r2SCAN ΔSCF on r2SCAN+rVV10 geometries predicts that a surface Ti atom (bonded to 5 O, and to N of the adsorbate; 0.8 Å below the adsorbate-free surface's top heavy atom) beside intact adsorbed NF3 on clean anatase TiO2(101) surface (θ = 0.86 nm⁻²) (remark: its lab check passed, but had no case like this; at best metastable, as a reacted form is lower; less sure for a transition metal in a compound) has a titanium 2p3/2 core-electron binding energy shift (ΔCEBE) from the same level in the substrate of -0.08 eV, a Ti 2p3/2 BE shift from the substrate line (initial-state part only) of -0.32 eV and a final-state contribution to the Ti 2p3/2 core-level shift relative to the substrate peak of 0.24 eV.